Calculations on BiMo2O7 (Cmcm) with r2SCAN+rVV10 yield an E_form of -1.97 eV/atom.

With r2SCAN+rVV10, we obtain for the (041) NbTe5 surface (Cmcm) a surface energy γ of 0.21 J m⁻².

With r2SCAN+rVV10, we obtain for YCu5S4 (C2/c) a calculated smallest direct gap of 1.44 eV.

Calculations on AgNOF4 (P2_1/c) (compare: mixture) with RPBE yield a V_0 (RPBE) of 17.71 Å^3/atom and a formation energy computed using the RPBE functional of -0.798 eV/atom.